{"formula": "S₃SeZn₄", "sg": "#215", "case": "Cr_Zn center, alloy with ordered site occupancies", "xc": "r2SCAN", "local moment on the Cr atom (charge 0, in its PAW sphere) [μB]": 3.33, "local moment on the Cr atom (charge -1, in its PAW sphere) [μB]": 3.70}
{"formula": "lead zirconium titanium oxide (Pb₂ZrTiO₆)", "sg": "#160", "case": "Crᵢ center", "xc": "r2SCAN", "remark": "a lower state may be missing", "local moment on the Cr atom (charge 0, in its PAW sphere) [μB]": 2.55}